compound & symmetry & system & method & remark & result & lab value \\
\hline
Zr2Cu2SiGeP2 & P-4m2 & 1 + 1 superlattice & DFT (r2SCAN) & - & average volume per atom 15.4 Å3/atom & - \\
tetragonal In$_{2}$AsP & P4/mmm & SL with (m, n) = (3, 3) & DFT (r2SCAN) & - & N(E) within ~0.4 eV of E$_{F}$ 0.453 states/eV per atom & - \\
MnVRh2 & P4/mmm & 3 + 3 superlattice & DFT (PBEsol) & not the ground state & ρ$_{calc}$ 9.870 g/cm³; mean NN distance 2.606 angstrom; length of lattice vector a 2.722 angstrom; c-axis length 21.24 angstrom; average distance from V to its 12 nearest neighbors 2.657 angstrom; average distance from Mn to its 12 nearest neighbors 2.644 angstrom & - \\
monoclinic CaLaCu$_{2}$Si$_{2}$Ge$_{2}$ & Cm & SL with (m, n) = (2, 2) & HISS & - & calculated bandgap 0.00 eV & - \\
La2Ni2SnSiN2 & P21/m & 2 + 2 superlattice & DFT (r2SCAN) & - & average volume per atom 16.8 Å3/atom & - \\
SnSe2 & I-42d & - & DFT (PBEsol) & doubtful: it relaxed to a cell whose proportions differ from the given one's by over 8% & conduction-band effective mass 0.15 m_0 & SnSe2 (trigonal, P-3m1): electron mass 2.9 m_e (density-of-states) \\
YBiO3 & P3m1 & 1 + 1 superlattice & BLYP & - & conduction-band effective mass 0.46 m_0 & - \\
Li2MnBr2Cl2 & Cmmm & 1 + 1 superlattice & WC & - & average volume per atom 21.3 Å3/atom & - \\
orthorhombic Nb$_{2}$B$_{3}$ & Cmcm & - & DFT (r2SCAN) & doubtful: it includes the strain energy of another functional's geometry & ΔE$_{f}$ -0.82 eV per atom & - \\
GaSe & - & sheet, two layers, parallel, Se over a deeper Se & HSEsol & - & CBM depth below vacuum 3.81 eV & - \\
tetragonal ScRh$_{2}$NiC & P4/mmm & - & AM05 & doubtful: it includes the strain energy of another functional's geometry & ΔE$_{f}$ -0.42 eV per atom & - \\
cubic Cu$_{3}$FeS$_{4}$ & P-43m & - & DFT (r2SCAN) & - & elastic constant C$_{44}$ 20.26 GPa; largest normal-mode wavenumber at the simulation cell's Brillouin-zone center 353.7 cm^-1; maximum local spin moment 2.940 Bohr magnetons; orbital magnetic moment of the most magnetic element 0.011 Bohr magnetons; ν$_{H}$ 0.275; longitudinal sound velocity v$_{l}$ (polycrystalline) 4.256 km/s & - \\
rhombohedral Sc$_{4}$CoZnGa$_{2}$ & R-3m & - & DFT (r2SCAN) & - & net spin moment 0.07 μ_B/atom & - \\
tetragonal Ir$_{4}$CoPtNi$_{2}$ & P-4m2 & SL with (m, n) = (2, 2) & PET-OMat-S (machine-learned potential) & - & average volume per atom 13.3 Å3/atom & - \\
tetragonal Be$_{8}$CoIrAl$_{2}$ & P-4m2 & SL with (m, n) = (1, 1) & mBJ & doubtful & conduction-band effective mass 0.22 m_0 & - \\
BaPbZn2Sb2F2 & P4mm & 1 + 1 superlattice & hybrid DFT (HSE06) & - & calculated bandgap 0.66 eV & - \\